With DFT-r2SCAN, we obtain for 2H-Si0.5Ge0.5 (+2.4% (0001) biaxial strain) an E_strained − E_unstrained of 15.42 meV/atom and a mean biaxial stress (tension positive) of 4.752 GPa.
With r2SCAN+rVV10, we obtain for carbon (R-3m) (-2% (0001) biaxial strain) an E_strained − E_unstrained of 30.01 meV/atom and a mean biaxial stress (tension positive) of -27.77 GPa.
Calculations on SnGe (F-43m) (+0.8% biaxial strain in the (001) plane) with MACE-MPA-0 (machine-learned potential) yield an E_strained − E_unstrained of 0.649 meV/atom and a mean biaxial stress (tension positive) of 0.452 GPa.
Calculations on ordered In0.5Ga0.5N (R3m) (uniaxial strain ∥ [0001]: +3.6%) with PET-OMat-S (machine-learned potential) yield an E_strained − E_unstrained of 14.51 meV/atom and a stress along the uniaxial loading direction (positive for tension) of 9.307 GPa.
With MACE-MPA-0 (machine-learned potential), we obtain for half-Heusler PtHfGe (+1% (110) biaxial strain) an E_strained − E_unstrained of 2.924 meV/atom and a mean biaxial stress (tension positive) of 2.350 GPa.
With r2SCAN+D3(BJ), we obtain for rock salt magnesium monoxide ((001) biaxial strain, ε∥ = +2.4%, ε⊥ = 0) an E_strained − E_unstrained of 13.21 meV/atom and a mean biaxial stress (tension positive) of 8.943 GPa.
Calculations on AlBP2 (P3m1) ((11-20) biaxial strain, ε∥ = +1%, ε⊥ = 0) with DFT-PBEsol yield an E_strained − E_unstrained of 2.842 meV/atom and a mean biaxial stress (tension positive) of 2.852 GPa.
Calculations on ordered Sn0.5Ge0.5O2 (I-4m2) ((100) biaxial strain, ε∥ = -4.5%, ε⊥ = 0) with DFT-PBEsol yield an E_strained − E_unstrained of 68.27 meV/atom and a mean biaxial stress (tension positive) of -21.78 GPa.
With DFT-r2SCAN, we obtain for rhombohedral Sb (R-3m) (-1% biaxial strain in the (10-10) plane) an E_strained − E_unstrained of 1.125 meV/atom and a mean biaxial stress (tension positive) of -0.559 GPa.
Calculations on 2H-carborundum (P6_3mc) (+1.6% (11-20) biaxial strain) with PBE+D4 yield an E_strained − E_unstrained of 8.771 meV/atom and a mean biaxial stress (tension positive) of 8.481 GPa.
With bond-order (force field), we obtain for zinc-blende GaAs (F-43m) (-1.2% uniaxial strain along [110]) an E_strained − E_unstrained of 1.111 meV/atom and a stress along the uniaxial loading direction (positive for tension) of -1.304 GPa.
Calculations on zinc-blende ZnS (F-43m) (+1.5% uniaxial strain along [111], other dimensions held) with DFT-PBE yield an E_strained − E_unstrained of 1.749 meV/atom and a stress along the uniaxial loading direction (positive for tension) of 1.897 GPa.
With PET-OMat-S+D3(BJ) (machine-learned potential), we obtain for Ga2AlBN4 (P-42m) (+0.75% biaxial strain in the (001) plane) an E_strained − E_unstrained of 1.188 meV/atom and a mean biaxial stress (tension positive) of 2.614 GPa.
Calculations on antifluorite sodium monoxide (uniaxial strain ∥ [001]: -2%) with DFT-PBEsol yield an E_strained − E_unstrained of 1.839 meV/atom and a stress along the uniaxial loading direction (positive for tension) of -2.049 GPa.
With PET-OMAD-S (machine-learned potential), we obtain for Mg2Si (Fm-3m) (+2% uniaxial strain along [111]) an E_strained − E_unstrained of 2.489 meV/atom and a stress along the uniaxial loading direction (positive for tension) of 1.873 GPa.
With PBE+D3, we obtain for AlBNP (R3m) (sheared by +4.5% between the [1-100] and [0001] axes) an E_strained − E_unstrained of 6.134 meV/atom and a shear stress of 3.731 GPa.